Calculated properties

At the harmonic transition-state theory on r2SCAN+rVV10//rev-vdW-DF2 level, the reaction Co(acac)2* → Co(acac)* + acac* on Si-terminated CoSi2(111) precovered with 5.4 Cl per nm² (1.49 nm² cell, acac: acetylacetonate) (remark: the same calculation in rev-vdW-DF2 missed its lab check on clean surfaces' barriers; a lower path may have been missed; DFT didn't follow the whole path; may be too fast, as any rise to the separated fragments isn't counted; may be bound too weakly, as this method favours another spin) shows a log10 kf(200 °C) in s⁻¹ of 13.0, a log10 kf(300 °C) in s⁻¹ of 13.1, a log10 kf(400 °C) in s⁻¹ of 13.1 and a log₁₀ of the reaction probability per gas-surface collision at 300 °C, without blocking by the layer of 0.0. According to r2SCAN+rVV10, amorphous Si2N2O with 1.7 NH2, 3.4 OH and 3.4 NH per nm², after replacing 3.4 OH per nm² by Br (A = 1.18 nm² per surface cell) (remark: from a provisional projection; one patch of a glass that a learned potential made; the starting surface has a lower form) has an ICOHP(Br-Si), mean for added Br bonded to 1 Si of -6.76 eV and an ICOBI-derived mean bond order of Br–Si bonds formed by added Br having 1 Si in the first coordination shell of 0.87. According to DD-PBE0 on HSE06 geometries, the oxygen vacancy paired with zirconium on the hafnium site in o-HfO2 (Pca21) (charge -1, spin 1/2, on the O site with 4 Hf at a mean 2.18 Å, about C1 symmetry, nucleus: Hf with 6 O at 2.05 to 2.22 Å, 3.22 Å from the atom with the most spin) (remark: hardly checked against measurements for such a metal; the electron may be partly the host's own; the orbital term is left out, and may be large; the isotropic part lacks core polarization) has an isotropic hyperfine coupling constant of ¹⁷⁷Hf of 3.03 MHz and a ¹⁷⁷Hf dipolar HFC A_dip (A∥ = A_iso + 2A_dip) of 4.53 MHz. According to r2SCAN, an O atom (bonded to 3 Ga; 2.60 Å from the defect) at interstitial H (charge +1; as a hydroxyl; nearest metals Ga at 2.3 Å, Ga at 2.3 Å, Ga at 2.5 Å, Ga at 3.3 Å and Ga at 3.3 Å) in amorphous Ga-Zn oxide (Ga:Zn = 5:1) (remark: such values missed their lab check; a learned potential made the glass) has an oxygen-17 quadrupolar coupling C_Q of 5.91 MHz and an asymmetry parameter of the nuclear quadrupole interaction of 0.19. According to LAK on r2SCAN geometries, an O atom (bonded to 2 In and 1 Ga; 3.10 Å from the defect) at an O vacancy holding two H (charge +2; as one H on metal and a hydroxyl; the missing O was bonded to 2 Ga and 1 Zn; nearest metals Ga at 1.8 Å, Ga at 1.9 Å, Zn at 2.6 Å, Zn at 3.2 Å and Ga at 3.4 Å) in a-In–Ga–Zn–O with cation ratio In:Ga:Zn = 1:3:6 (remark: such values missed their lab check; a learned potential made the glass) has an oxygen-17 quadrupolar coupling C_Q of 3.56 MHz. At the rev-vdW-DF2 level, the reaction Rh(EtCp)(CO)2* → Rh(CO)2* + (EtCp)* on Rh(111) precovered with 10.2 H per nm² (lateral cell area: 1.57 nm²) (remark: this method missed its lab check on clean surfaces' barriers; DFT didn't follow the whole path) shows an activation barrier relative to the adsorbed reactant of 0.78 eV, a transition-state energy referenced to the vapor-phase reactant of -2.33 eV and a difference in gas-referenced transition-state energy between the covered and clean surfaces (covered − clean) of 0.71 eV. At the r2SCAN-D4/SMD//B3LYP-D4 level, the aqueous reaction H2O + H16Ge10 (SMILES [GeH2]1[GeH]2[GeH2][GeH]3[GeH2][GeH]1[GeH2][GeH]([GeH2]2)[GeH2]3) → H18Ge10O (SMILES [OH][GeH]1[GeH2][GeH]2[GeH2][GeH]([GeH3])[GeH2][GeH]([GeH2]1)[GeH2]2) (undissociated solutes at 1 mol L⁻¹ in pure water, no explicit solvent molecules) (remark: checked against only a few measurements) shows a Gibbs free energy change for the reaction at 25 °C of 51.9 kJ mol⁻¹. According to HSE06 on r2SCAN geometries, an O atom (neighbours Zn at 1.91 Å (which has 4 O), Ga at 1.94 Å (4 O), Zn at 2.14 Å (5 O), In at 2.15 Å (6 O); 3.27 Å from the defect) at an O vacancy with two H 2.4 and 2.7 Å away (charge +1; as H2; the missing O was bonded to 1 In, 1 Ga and 1 Zn; the metals nearest to the vacant site are Ga at 2.0 Å, Zn at 2.0 Å, In at 2.9 Å, Ga at 3.1 Å and Ga at 3.2 Å) in amorphous In-Ga-Zn oxide (In:Ga:Zn = 1:2:1) (remark: not checked against measurements; a learned potential made the glass; this form is never the stable one in HSE06) has a ¹⁷O isotropic hfcc of -27.0 MHz, a principal value of A(¹⁷O) with the smallest magnitude of -19.2 MHz, an oxygen-17 principal hyperfine parameter A of intermediate magnitude of -19.3 MHz and a principal ¹⁷O HFCC (largest in magnitude) of -42.5 MHz. At the r2SCAN level, interstitial hydrogen near the interface of an Al2O3 layer on In-terminated InP(001) (1.5 Å into the InP from interface 2, the lower cation-terminated (001) face of InP against Al2O3, bonded to 1 P at charge +1, bonded to 2 In at charge -1) (remark: one site in one model; the same calculation in HSE06 missed its lab check) shows a defect effective U parameter centered on charge state 0 of -0.20 eV. According to binary-encounter-Bethe (BEB) theory on G0W0 levels//ωB97X-D3(BJ), gaseous TiClBr (name: bromochlorotitanium) (remark: not checked against measurements) has a total ionisation cross section σ_ion for 10 eV electrons of 0.0895 Å², a total ionisation cross section σ_ion for 12 eV electrons of 0.589 Å², a total ionisation cross section σ_ion for 15 eV electrons of 2.73 Å², a total ionisation cross section σ_ion for 20 eV electrons of 5.70 Å², a total ionisation cross section σ_ion for 30 eV electrons of 9.16 Å² and a total ionisation cross section σ_ion for 50 eV electrons of 11.5 Å². At the r2SCAN level, an O atom (bonded to 2 In and 2 Zn; 3.23 Å from the defect) at an O vacancy (charge +2; the missing O was bonded to 2 In, 1 Ga and 1 Zn; nearest metals In at 2.3 Å, Zn at 2.5 Å, Ga at 2.8 Å, In at 2.8 Å and Ga at 3.0 Å) in amorphous In-Ga-Zn oxide (In:Ga:Zn = 1:1:2) (remark: such values missed their lab check; a learned potential made the glass) shows an oxygen-17 quadrupolar coupling C_Q of 1.62 MHz and an asymmetry parameter of the nuclear quadrupole interaction of 0.56. At the optB88-vdW//rev-vdW-DF2 level, the cyclic adsorbate cyclo[C(CH3)(NCH3)N(CH3)Si] on a Ni(111) slab (remark: the same calculation in rev-vdW-DF2 missed its lab check; a bond is so stretched that an adsorbate may be little more than its pieces; some starts fell apart, so it may be short-lived) shows a formation energy relative to CH4(g), NH3(g), SiH4(g) and H2(g) of 2.74 eV. According to r2SCAN, the recoil ejection of AlF(OH) from the surface of non-crystalline Al2O3 with OH, rearranged, then with added HF at an areal density of 0.9 nm⁻² (AlF(OH) with 2 Al-O bonds to the surface given a translational kick straight out along the normal, its Al starting 2.05 Å under the highest atom, in a 1.11 nm² cell at 0 K) (remark: not checked against measurements; a learned potential made the glass) has a neutral AlF(OH) removal energy at frozen geometry of 8.55 eV. At the r2SCAN level, scandium on the silicon site in Ni3Si (Pm-3m) (remark: not checked against measurements) shows a heat of solution of scandium (references: bulk Sc and bulk Si) of 0.67 eV. At the RPBE//rev-vdW-DF2 level, the step in which adsorbed CH2CHCH and adsorbed O react to give adsorbed CH2CHC and adsorbed OH on Pt(111) shows an activation barrier from reactants adsorbed at infinite separation of 1.40 eV. According to rev-vdW-DF2//r2SCAN+rVV10, the reaction Mn(SCH3)* + Cl* + CH3SH(g) → Mn(SCH3)2* + HCl(g) at a top Mn atom (originally bonded to 5 Cl) on MnCl2(10-14) facet (A = 1.58 nm² per surface cell) (remark: not checked against measurements) has an energy change on ligand uptake of 0.34 eV.